DFT results

We ran r2SCAN ΔSCF on r2SCAN+rVV10 geometries on an O atom (bonded to C and Al; accepting an H bond from O) of intact adsorbed AlMe2(OiPr) on α-quartz SiO2(0001) with 9.7 geminal silanols per nm² (coverage 0.70 per nm²) (remark: not checked against measurements) and found that its O 1s XPS chemical shift vs. the O atom bonded to C and Al in gas-phase dimethylaluminium isopropoxide (DMAI) is -0.24 eV, its initial-state part of the O 1s shift (relative to O bonded to C and Al in gaseous AlMe2(OiPr)) is 0.50 eV and its final-state (screening) part of the O 1s shift (relative to O bonded to C and Al in gaseous AlMe2(OiPr)) is -0.74 eV.
We ran HSE06 ΔSCF on r2SCAN geometries on a tantalum dopant on an indium site in cubic In2O3 (charge +2, on the In site with 6 O at 2.13 to 2.23 Å, atom: O with 1 Ta at 1.97 Å and 3 In at 2.25 to 2.37 Å, 2.0 Å from the defect) (remark: such values missed their lab check) and found that its O 1s binding energy shift with respect to the pristine bulk is 1.29 eV.
We ran HSE06 ΔSCF on r2SCAN geometries on an O atom (neighbours Ga at 1.93 Å (which has 4 O), In at 2.02 Å (5 O), In at 2.09 Å (5 O); 2.4 Å from the defect) at an O vacancy holding two H (charge 0; as two H on metals; the missing O was bonded to 2 In, 1 Ga and 1 Zn; nearest metals Ga at 2.2 Å, Zn at 2.2 Å, In at 2.2 Å, In at 2.3 Å and In at 3.6 Å) in amorphous In-Ga-Zn oxide (In:Ga:Zn = 10:1:1) (remark: not checked against measurements; a learned potential made the glass) and found that its XPS chemical shift ΔE_b of the O 1s level relative to its mean in the defect-free film is -0.03 eV.
We ran r2SCAN ΔSCF on an O atom (of a hydroxyl; neighbours Zn at 2.00 Å (which has 4 O), Zn at 2.15 Å (4 O), In at 2.18 Å (6 O); H at 0.979 Å; 0.98 Å from the defect) at interstitial H (charge +1; as a hydroxyl; nearest metals Zn at 2.5 Å, Zn at 2.5 Å, In at 2.6 Å, Zn at 2.7 Å and Ga at 3.1 Å) in amorphous form of InGaZnO4 (remark: a learned potential made the glass; includes a lasting rearrangement of the glass; without the cell's charged background, about 0.2 eV higher per unit of positive charge) and found that its XPS chemical shift ΔE_b of the O 1s level relative to its mean in the defect-free film is 1.68 eV.
When a gallium–hydrogen defect pair (Ga_Al–H_i) in corundum (Al2O3) (charge +1, atom: O with 1 H at 1.00 Å, 3 Al at 1.91 to 2.17 Å and 1 Ga at 2.28 Å, 1.0 Å from the defect) is calculated with r2SCAN ΔSCF (remark: such values missed their lab check), the O 1s binding energy shift with respect to the pristine bulk is 2.38 eV, the initial-state contribution to the O 1s core-level shift relative to the perfect crystal is 2.28 eV and the ΔE_B(O 1s) due to final-state effects (vs. the pristine host) is 0.10 eV.
We ran r2SCAN ΔSCF on HSE06 geometries on an O atom (bonded to 3 Hf at 1.95 to 2.23 Å; 0.1 Å into the amorphous SiO2 from the SiO2/HfO2 interface nearest the channel's lower face) in a stack of HfO2/SiO2 on Si(001) (remark: atoms' shifts narrowly missed their lab check; one small model of the interface) and found that its O 1s core-electron binding-energy shift ΔE_b against the interior average of the amorphous SiO2 on the top face of the channel is -1.13 eV.
When an O atom (bonded to 2 Si at 1.60 to 1.68 Å with an angle of 153°; 2.5 Å from the defect's centre; 0.3 Å into the amorphous SiO2 from the interface) at a regular Si-Si bond with added H (charge -1; 1.2 Å into the Si from the interface) in a stack of nitrided SiO2 on Si(001) is calculated with PBEsol ΔSCF on HSE06 geometries (remark: atoms' shifts narrowly missed their lab check; one small model of the interface; atoms move off their sites), the ΔBE (O 1s, same atom, with defect minus without) is -0.62 eV, the initial-state component of the O 1s CLS vs. the same atom in the defect-free cell is -0.60 eV and the screening part of the defect-induced O 1s core-level shift (same atom, with vs. without the defect) is -0.02 eV.
When an O atom (of a hydroxyl; neighbours Zn at 2.00 Å (which has 3 O), Zn at 2.11 Å (4 O), Zn at 2.16 Å (5 O); H at 0.991 Å; 0.99 Å from the defect) at interstitial H (charge -1; as a hydroxyl; nearest metals Zn at 2.3 Å, Zn at 2.6 Å, Zn at 2.6 Å, In at 2.7 Å and Ga at 3.0 Å) in amorphous In-Ga-Zn oxide (In:Ga:Zn = 5:1:3) is calculated with LAK ΔSCF on r2SCAN geometries (remark: a learned potential made the glass; it may ionize in a larger cell; metals trap two of the electrons, and in HSE06 such forms are almost never as stable as charge +1; without the cell's charged background, about 0.2 eV higher per unit of positive charge), the XPS chemical shift ΔE_b of the O 1s level relative to its mean in the defect-free film is 1.01 eV.
When an O atom (bonded to 1 H at 1.00 Å, 1 Zn at 1.87 Å and 1 In at 2.03 Å; bonded to the added H; 5.1 Å into the amorphous InGaZnO4 from the interface) at W on Ga's site with added H (charge +4; 5.9 Å into the amorphous InGaZnO4 from the interface) in a stack of bilayer model 2 of a-SiO2 on top of a-InGaZnO4 is calculated with PBEsol ΔSCF on HSE06 geometries (remark: atoms' shifts narrowly missed their lab check; one small model of the interface; includes a wider rearrangement of the stack), the O 1s core-level shift with respect to the mean binding energy in the interior of a-InGaZnO4 without the defect is 1.55 eV, the initial-state component of the O 1s binding-energy shift, referenced to the average peak position inside the pristine a-InGaZnO4 is 0.89 eV and the screening contribution to the O 1s binding-energy shift with respect to the average inside the a-InGaZnO4 without the defect is 0.66 eV.
We ran r2SCAN ΔSCF on an O atom (neighbours Zn at 1.97 Å (which has 3 O), In at 2.24 Å (5 O), In at 2.28 Å (6 O), In at 2.31 Å (5 O); 2.75 Å from the defect) at an O vacancy holding one H (charge +1; as H on metal; the missing O was bonded to 2 In and 1 Zn; nearest metals Zn at 1.9 Å, In at 1.9 Å, In at 2.1 Å, Zn at 3.4 Å and Zn at 3.5 Å) in amorphous In-Zn mixed oxide with a molar In-to-Zn ratio of 1:1 (remark: not checked against measurements; a learned potential made the glass; without the cell's charged background, about 0.2 eV higher per unit of positive charge) and found that its XPS chemical shift ΔE_b of the O 1s level relative to its mean in the defect-free film is 0.18 eV.
We ran r2SCAN ΔSCF on an O atom (neighbours Ga at 1.83 Å (which has 4 O), Ga at 1.93 Å (4 O), In at 2.20 Å (5 O); 3.68 Å from the defect) at interstitial H (charge -1; as H on metal; nearest metals Ga at 1.8 Å, In at 1.8 Å, Zn at 2.5 Å, In at 2.8 Å and Ga at 2.8 Å) in non-crystalline In–Ga–Zn oxide with [In]:[Ga]:[Zn] = 4:2:3 (remark: not checked against measurements; a learned potential made the glass; usually not the lowest form at this charge; without the cell's charged background, about 0.2 eV higher per unit of positive charge) and found that its XPS chemical shift ΔE_b of the O 1s level relative to its mean in the defect-free film is 0.31 eV.
When an O atom (neighbours In at 2.08 Å (which has 5 O), In at 2.15 Å (5 O), In at 2.15 Å (5 O), In at 2.42 Å (6 O)) in amorphous In-Ga mixed oxide with a molar In-to-Ga ratio of 2:1 (defect-free, melt-quenched sample 1) is calculated with LAK ΔSCF on r2SCAN geometries (remark: not checked against measurements; a learned potential made the glass), the XPS chemical shift ΔE_b of the O 1s level relative to its mean in the defect-free film is -0.24 eV.
When an O atom (bonded to 2 Si and Ti of the surface) of reacted NO (split into N (on Si and Ti) and O (on Si and Ti)) on clean C54-TiSi2(001) (areal coverage of 0.64 per square nanometer) is calculated with RPBE ΔSCF on r2SCAN+rVV10 geometries (remark: not checked against measurements; the thin slab distorts; the surface is metastable, as it has a lower form; other products may be lower), the work-function-corrected O 1s binding energy shift vs. O with 2 bonded H neighbours in H2O vapour (Φ of the adsorbate-free surface added) is -4.83 eV.
We ran r2SCAN ΔSCF on an O atom (of a hydroxyl; neighbours Ga at 1.84 Å (which has 4 O), Ga at 1.87 Å (5 O); H at 1.006 Å; 1.01 Å from the defect) at interstitial H (charge +1; as a hydroxyl; nearest metals Ga at 2.3 Å, Ga at 2.4 Å, Ga at 2.4 Å, Ga at 2.8 Å and Ga at 3.0 Å) in amorphous form of Ga2O3 (remark: a learned potential made the glass; without the cell's charged background, about 0.2 eV higher per unit of positive charge) and found that its XPS chemical shift ΔE_b of the O 1s level relative to its mean in the defect-free film is 1.41 eV.
When an O atom (bonded to 3 Si at 1.74 to 1.80 Å; 0.1 Å from the defect's centre; 3.0 Å into the amorphous Si4O5N2 from the interface) at an N vacancy (charge +1; 3.0 Å into the amorphous Si4O5N2 from the interface) in a stack of Si4O5N2 on Si(001) is calculated with PBEsol ΔSCF on HSE06 geometries (remark: atoms' shifts narrowly missed their lab check; one small model of the interface; atoms move off their sites), the O 1s core-level shift with respect to the mean binding energy in the interior of a-Si4O5N2 without the defect is 2.04 eV, the initial-state component of the O 1s binding-energy shift, referenced to the average peak position inside the pristine a-Si4O5N2 is 2.57 eV and the screening contribution to the O 1s binding-energy shift with respect to the average inside the a-Si4O5N2 without the defect is -0.53 eV.
We ran HSE06 ΔSCF on r2SCAN geometries on an O atom (neighbours Ga at 1.81 Å (which has 4 O), Zn at 1.88 Å (4 O), Zn at 1.91 Å (4 O); 2.96 Å from the defect) at an O vacancy (charge +2; the missing O was bonded to 1 Ga and 3 Zn; nearest metals Zn at 2.0 Å, Zn at 2.5 Å, Zn at 2.7 Å, Ga at 2.8 Å and Ga at 3.1 Å) in non-crystalline In–Ga–Zn oxide with [In]:[Ga]:[Zn] = 1:3:6 (remark: not checked against measurements; a learned potential made the glass; includes a lasting rearrangement of the glass; without the cell's charged background, about 0.2 eV higher per unit of positive charge) and found that its XPS chemical shift ΔE_b of the O 1s level relative to its mean in the defect-free film is -0.43 eV.
When an O atom (neighbours In at 2.09 Å (which has 5 O), In at 2.17 Å (6 O), In at 2.28 Å (6 O), In at 2.42 Å (6 O)) in non-crystalline In–Ga–Zn oxide with [In]:[Ga]:[Zn] = 3:2:1 (defect-free, melt-quenched sample 1) is calculated with r2SCAN ΔSCF (remark: not checked against measurements; a learned potential made the glass), the XPS chemical shift ΔE_b of the O 1s level relative to its mean in the defect-free film is -0.56 eV.
When an O atom (of a hydroxyl; neighbours Ga at 1.89 Å (which has 4 O), In at 2.31 Å (6 O); H at 1.003 Å; 1.0 Å from the defect) at interstitial H (charge -1; as a hydroxyl; nearest metals Ga at 2.3 Å, In at 2.5 Å, Ga at 2.6 Å, In at 2.8 Å and Ga at 2.9 Å) in non-crystalline In–Ga–Zn oxide with [In]:[Ga]:[Zn] = 1:2:1 is calculated with HSE06 ΔSCF on r2SCAN geometries (remark: a learned potential made the glass; it may ionize in a larger cell; metals trap two of the electrons, and in HSE06 such forms are almost never as stable as charge +1; includes a lasting rearrangement of the glass; without the cell's charged background, about 0.2 eV higher per unit of positive charge), the XPS chemical shift ΔE_b of the O 1s level relative to its mean in the defect-free film is 1.05 eV.
We ran PBEsol ΔSCF on HSE06 geometries on an O atom (bonded to 3 Al at 1.84 to 1.90 Å; 3.0 Å from the defect's centre; 5.3 Å into the amorphous Al2O3 from the interface at the Ga face (0001) of Al0.25Ga0.75N) at an O vacancy (charge 0; 4.8 Å into the amorphous Al2O3 from the interface at the Ga face (0001) of Al0.25Ga0.75N) in a stack of (0001) Al0.25Ga0.75N capped with Al2O3 (remark: atoms' shifts narrowly missed their lab check; one small model of the interface; the glass has partly ordered; atoms move off their sites) and found that its O 1s core-level shift with respect to the mean binding energy in the interior of a-Al2O3 without the defect is 0.01 eV, its initial-state component of the O 1s binding-energy shift, referenced to the average peak position inside the pristine a-Al2O3 is 0.12 eV and its screening contribution to the O 1s binding-energy shift with respect to the average inside the a-Al2O3 without the defect is -0.11 eV.
When an O atom (neighbours Zn at 2.10 Å (which has 5 O), In at 2.20 Å (5 O), In at 2.27 Å (5 O), In at 2.33 Å (6 O); 2.66 Å from the defect) at an O vacancy (charge +2; the missing O was bonded to 2 In and 2 Zn; nearest metals Zn at 2.5 Å, Zn at 2.5 Å, In at 2.5 Å, In at 3.0 Å and Zn at 3.1 Å) in amorphous In-Ga-Zn oxide (In:Ga:Zn = 2:1:3) is calculated with HSE06 ΔSCF on r2SCAN geometries (remark: not checked against measurements; a learned potential made the glass; without the cell's charged background, about 0.2 eV higher per unit of positive charge), the XPS chemical shift ΔE_b of the O 1s level relative to its mean in the defect-free film is 0.02 eV.
When an O atom (in CH3O; bonded to C, and to Si of the surface) of reacted MeOH (split into CH3O (on Si) and H (on N)) on bare β-Si3N4(0001) (coverage 0.67 per nm²) is calculated with r2SCAN ΔSCF on r2SCAN+rVV10 geometries (remark: not checked against measurements; the surface is metastable, as it has a lower form; other products may be lower), the O 1s BE shift from O bonded to H and C in methanol vapor is -1.79 eV, the initial-state part of the O 1s shift (relative to O bonded to H and C in gaseous MeOH) is 0.41 eV and the final-state (screening) part of the O 1s shift (relative to O bonded to H and C in gaseous MeOH) is -2.20 eV.
We ran PBEsol ΔSCF on r2SCAN geometries on a vacancy–hydrogen defect pair (V_Zr–H_i) in ordered Hf0.5Zr0.5O2 in #7 (polar orthorhombic phase, Hf and Zr in alternate (001) planes, charge -1, atom: O with 1 H at 0.98 Å and 2 Hf at 2.09 to 2.15 Å, 1.0 Å from the defect) (remark: such values missed their lab check) and found that its O 1s BE shift referenced to the same crystallographic site in the pristine host is 1.22 eV and its O 1s XPS chemical shift vs. the mean of all oxygen sites in the defect-free crystal is 0.99 eV.
When an O atom (neighbours Zn at 1.87 Å (which has 4 O), In at 2.03 Å (5 O), In at 2.14 Å (6 O); 2.9 Å from the defect) at an O vacancy (charge +2; the missing O was bonded to 2 In and 1 Ga; nearest metals In at 2.2 Å, Ga at 2.5 Å, Zn at 3.2 Å, Zn at 3.3 Å and In at 3.3 Å) in non-crystalline In–Ga–Zn oxide with [In]:[Ga]:[Zn] = 5:1:6 is calculated with HSE06 ΔSCF on r2SCAN geometries (remark: not checked against measurements; a learned potential made the glass; includes a lasting rearrangement of the glass; without the cell's charged background, about 0.2 eV higher per unit of positive charge), the XPS chemical shift ΔE_b of the O 1s level relative to its mean in the defect-free film is -0.06 eV.
When a fluorine–vacancy defect pair (F_O–V_La) in hexagonal La2O3 (charge -2, on the O site with 4 La at 2.37 to 2.45 Å, atom: O with 3 La at 2.28 to 2.32 Å, 2.5 Å from the defect) is calculated with PBEsol ΔSCF on r2SCAN geometries (remark: such values missed their lab check), the O 1s BE shift referenced to the same crystallographic site in the pristine host is -0.60 eV and the O 1s XPS chemical shift vs. the mean of all oxygen sites in the defect-free crystal is -0.47 eV.